Computed values

oxygen dangling bond (two aluminum neighbors) with added hydrogen close to the interface of amorphous Al₂O₃ on single-layer WSe₂, 1.3 Å from interface 1 on the amorphous Al₂O₃ side | HSE06+D3(BJ) (remark: one site in one model; a lower structure may be missing; not checked against measurements) | binding energy (positive if bound) relative to interstitial H 4.8 Å into the amorphous Al2O3 (Fermi level at the VBM of monolayer WSe2): 1.08 eV | binding energy (positive if bound) relative to interstitial H 4.8 Å into the amorphous Al2O3 (Fermi level at mid-gap of monolayer WSe2): 1.08 eV | binding energy (positive if bound) relative to interstitial H 4.8 Å into the amorphous Al2O3 (Fermi level at the CBM of monolayer WSe2): 0.69 eV